Task: estimate the LAK on r2SCAN geometries result for a Ga atom (bonded to 4 O; 2.37 Å from the defect) at interstitial H (charge -1; as a hydroxyl; nearest metals Ga at 2.4 Å, Zn at 2.4 Å, Zn at 2.5 Å, Zn at 2.6 Å and Zn at 2.7 Å) in amorphous Ga-Zn oxide (Ga:Zn = 1:2) (remark: such values missed their lab check; a learned potential made the glass; metals trap two of the electrons, and in HSE06 such forms are almost never as stable as charge +1).
Answer: C_Q(⁷¹Ga) 18.5 MHz

Q: What does r2SCAN give for wurtzite-type Al0.67Sc0.33N doped with zinc on 4.17% of the cation sites and oxygen on 4.17% of the anion sites (unstressed, one Al30Sc16Zn2N46O2 SQS, +P to −P along the lowest unconstrained path located, 48 f.u. switched) (remark: not checked against measurements)?
A: The switching barrier E_b is 62.9 meV per formula unit.

Task: estimate the r2SCAN result for boron solute at the Σ11[1-10](113) symmetrical tilt grain boundary in face-centered cubic gold (lowest-energy interstitial site, one solute atom per 0.71 nm²) (remark: this method missed its lab check).
Answer: impurity segregation energy, bulk Au interstitial site as zero (negative = exothermic segregation) -0.41 eV

Task: estimate the r2SCAN result for Nb_Mg-doped MgZnO2 (Pmc21) at 6.25% site fraction, 1.3×10²¹ Nb/cm³ (ordered alloy, periodically repeated neutral dopants, lattice constants fixed at the undoped r2SCAN values, no SOC) (remark: not checked against measurements).
Answer: E_F relative to the CB edge 1.078 eV

Task: estimate the one-shot HSE06 on r2SCAN+rVV10 orbitals and geometries result for a free-standing (010) film of 6 cation layers cut from polar orthorhombic (Pca21) Hf0.5Zr0.5O2 (polar axis c, Hf and Zr in alternate planes, with 2 NH3 taken up on each face per 27 Å² cell) (remark: not checked against measurements; the bare film is only metastable).
Answer: adsorption energy per NH3 relative to the bare film (negative if favorable) -1.024 eV

Q: What does r2SCAN give for substitutional Si on the P site at the Al-core 30° Shockley partial in AlP [F-43m] (Burgers vector 1/6⟨112⟩, line along ⟨110⟩, glide plane (111), core structure: glide set, with its core atoms paired along the line, one defect per 15.5 Å of line) (remark: not checked against measurements)?
A: The charge transition level ε(+1/0) in the bulk, relative to the VBM is 0.05 eV and the charge transition level ε(0/-1) in the bulk, relative to the VBM is 0.49 eV.

Q: What does optB88-vdW//rev-vdW-DF2 give for the reaction HCOOH* → HCOO* + H* on Ru(10-15) precovered with 2.2 tmm per nm² (1.35 nm² cell, tmm: trimethylenemethane) (remark: the same calculation in rev-vdW-DF2 missed its lab check on clean surfaces' barriers; the layer rearranges into a lower form than its reference; an adsorbed state may be short-lived; the layer has a lower arrangement that the search missed; the barrier may be too high, as the path starts above the reactants' lowest state; counts from the reactant's rearranged layer; the top may be too high, as its layer is in a higher form than the reactant's; the search may have missed a lower arrangement of the layer)?
A: The forward activation barrier from the adsorbed reactant is 0.64 eV.

Task: estimate the r2SCAN on r2SCAN+rVV10 geometries result for the adsorbed product of the step O-H* + Ti(OiPr)4 → O-Ti(OiPr)3* + iPrOH on OH-terminated amorphous HfO2 (6.7 OH nm⁻²) (surface concentration Γ = 0.84 nm⁻²) (remark: one small patch, and a learned potential made the glass; the product may have lower forms).
Answer: change in the vacuum energy level from the adsorbate-free to the adsorbate-covered surface -0.11 eV

Q: What does RPBE//rev-vdW-DF2 give for the reaction Cu(hfac)(cod)(g) + 11/2 O3(g) → Cu(s) + cod(g) + 5/4 CF4(g) + 15/4 CO2(g) + 11/2 O2(g) + HF(g) (cod: 1,5-cyclooctadiene, hfac: hexafluoroacetylacetonate) (remark: this method missed its lab check, putting depositions too far uphill)?
A: The reaction energy (electronic) is -21.44 eV, the free energy of reaction, ΔG_r, at 200 °C and a partial pressure of 1 bar for each gas is -25.68 eV, the free energy of reaction, ΔG_r, at 300 °C and a partial pressure of 1 bar for each gas is -26.55 eV and the free energy of reaction, ΔG_r, at 400 °C and a partial pressure of 1 bar for each gas is -27.41 eV.

Q: What does r2SCAN give for an O atom (bonded to 2 Ga and 1 Zn; 3.88 Å from the defect) at interstitial H (charge -1; as a hydroxyl; nearest metals Ga at 2.3 Å, In at 2.7 Å, In at 2.8 Å, In at 3.1 Å and Ga at 3.2 Å) in In-Ga-Zn oxide (amorphous, 2:3:1 metal atomic ratio) (remark: such values missed their lab check; a learned potential made the glass; it may ionize in a larger cell; metals trap two of the electrons, and in HSE06 such forms are almost never as stable as charge +1)?
A: The NQCC C_Q for ¹⁷O is 5.35 MHz and the asymmetry parameter of the nuclear quadrupole interaction is 0.51.

Q: What does r2SCAN give for a Zn atom (bonded to 5 O; 2.66 Å from the defect) at an O vacancy holding two H (charge 0; as two H on metals; the missing O was bonded to 2 Ga and 1 Zn; nearest metals Ga at 1.8 Å, Ga at 1.9 Å, Zn at 2.4 Å, Zn at 2.6 Å and Ga at 3.4 Å) in amorphous Ga-Zn mixed oxide with a molar Ga-to-Zn ratio of 1:1 (remark: not checked against measurements; a learned potential made the glass; includes a lasting rearrangement of the glass; with the core hole its sign may differ)?
A: The initial-state ΔBE(Zn 1s) vs. the Zn mean in the defect-free film is 0.03 eV and the Zn 1s BE shift (initial state only, same atom, defective minus pristine) is 0.15 eV.

Q: What does transition-state theory with Eckart tunneling on PBE0-D3(BJ)//ωB97X-D3(BJ) give for the gas-phase ligand exchange Al(CH3)2Cl + Si(CH3)3(N(CH3)2) → Al(N(CH3)2)(CH3)2 + SiCl(CH3)3 (remark: not checked against measurements)?
A: The log₁₀[k_∞(100 °C)/(cm³ molec⁻¹ s⁻¹)] is -22.0, the log₁₀[k_∞(200 °C)/(cm³ molec⁻¹ s⁻¹)] is -20.9, the log₁₀[k_∞(300 °C)/(cm³ molec⁻¹ s⁻¹)] is -20.2 and the log₁₀[k_∞(400 °C)/(cm³ molec⁻¹ s⁻¹)] is -19.6.

Task: estimate the ωB97X-D3(BJ) result for gaseous W(CO)4(thf)⁻ (doublet, anion of: tetracarbonyl(tetrahydrofuran)tungsten).
Answer: highest Hirshfeld spin density on any one CO ligand 0.29 and Hirshfeld spin population on the tetrahydrofuran ligand 0.04

Task: estimate the RPBE-D3//r2SCAN+rVV10 result for CO adsorbed on hydroxylated MgO(111), with 13.1 bridging OH per nm² (coverage 1.09 per nm², intact) (remark: not checked against measurements).
Answer: E_slab+ads − E_slab − E_ads,free -0.17 eV

Task: estimate the PBE0-D3(BJ) on r2SCAN+rVV10 geometries result for one H2 molecule in amorphous phase of Y2O3 (lowest-energy site in one cell, centered 1.55 Å from the nearest atom of the pristine glass, shortest contact H–O 2.40 Å) (remark: not checked against measurements; a learned potential made the glass; bonds of the glass change; for the intact gas, which may also react with the glass).
Answer: incorporation energy E_inc (free-gas reference, negative means bound) 0.30 eV

Q: What does PBE0-D3(BJ)//ωB97X-D3(BJ) give for the gas-phase dissociation Mg(EtCp)(NH2) → Mg(NH2) + EtCp (remark: not checked against measurements)?
A: The BDE(0 K) is 3.36 eV.

Q: What does PBEsol give for CoAl [Pm-3m] (uniaxial tension along [111] superimposed on a constant hydrostatic tensile stress of 2 GPa, other stress components relaxed, stress and strain relative to the hydrostatic state)?
A: The true stress at 1% tensile strain is 3.32 GPa, the true stress at 2.5% tensile strain is 7.77 GPa, the true stress at 5% tensile strain is 13.8 GPa, the true stress at 7.5% tensile strain is 18.5 GPa, the true stress at 10% tensile strain is 22.0 GPa and the true stress at 12.5% tensile strain is 24.5 GPa.

Q: What does r2SCAN+rVV10 give for S adsorbed on clean ZrN(100), coverage 2.4 nm⁻² (in-plane supercell area: 0.84 nm2)?
A: The Q_Bader (mean, before modification) of surface Zr that ends up bonded to 1 added S is 1.99 e, the post-modification mean Bader charge of surface Zr bound to 1 added S is 2.13 e, the initial mean bond distance to back-bonded N neighbours, intact bonds, for surface Zr that takes up 1 added S is 2.268 Å and the d_bb(Zr–N), mean over intact back bonds, after modification, surface Zr bonded to 1 added S is 2.339 Å.

Q: What does CCSD(T)//ωB97X-D3(BJ) give for the gas-phase ion-pair formation e⁻ + ScEt2(NH2) → ScEt2⁺ (rearranged) + NH2⁻ + e⁻ (remark: not checked against measurements)?
A: The 0 K thermochemical threshold energy is 9.13 eV.

Task: estimate the RPBE + transition-state theory with a kT/h prefactor result for an O vacancy near the interface of SiO2 on Si0.75Ge0.25(001) strained to Si (5.7 Å into the amorphous SiO2 from interface 1, total charge 0, reaction: Si-Si + HF → Si-F + H-Si) (remark: one path at one site in one model; not checked against measurements).
Answer: log10 of the ZPE-corrected reverse rate constant in s⁻¹ at 125 °C -24.8 and log10 of the ZPE-corrected reverse rate constant in s⁻¹ at 400 °C -9.2

Task: estimate the RPBE//rev-vdW-DF2 result for the reaction Rh(acac)3* → Rh(acac)2* + acac* on Rh(211) precovered with 5.6 NH per nm² (1.78 nm² cell, acac: acetylacetonate) (remark: DFT didn't follow the whole path; the reactant is unbound in this method, so this means little).
Answer: forward activation barrier from the adsorbed reactant 2.68 eV

Task: estimate the B2GP-PLYP-D3(BJ)//ωB97X-D3(BJ) result for gaseous RhI4 (name: rhodium tetraiodide) (remark: not checked against measurements; a ground state's spin is unsure; this method's vertical and adiabatic electronic energies are in an impossible order, so at least one is poor).
Answer: first adiabatic ionization energy (cation relaxes to a rearranged structure) 9.03 eV

Q: What does ωB97X-D3(BJ) give for the reactant complex of the gas-phase ligand exchange ScCp3 + AlCl3 → ScCp2Cl + AlCpCl2 (singlet)?
A: The entropy relative to the separated reactants at 298 K and 1 bar is -170.1 J/(mol K) and the net Hirshfeld charge on the first reactant moiety is 0.43 e.

Task: estimate the HSE06-D3(BJ)//r2SCAN+rVV10 result for the reaction InCl3(g) → InCl2* + Cl* (dissociative adsorption; the two halves go to neighbouring atoms of two dimers in one row) at whichever two nearby dimer atoms give the lowest path (bare Ge and bare Ge) on clean Ge(001)-2x1 (2.56 nm² simulation cell) (remark: not checked against measurements; a state with two lone dangling bonds may have a lower, spin-polarized form; other bonds change too).
Answer: energy of the product relative to the separated reactants -2.86 eV